First-principles data

H-terminated Si(001)-(2×1) under +1.5% in-plane strain, neutral N atom on Si's site, 2.44 nm² supercell
functional: RPBE//r²SCAN+rVV10
remark: r2SCAN+rVV10 missed its lab check
E$_{seg}$ (layer 9 → layer 1), with that site's H released as ½ H$_2$(g), negative if favorable: -1.45 eV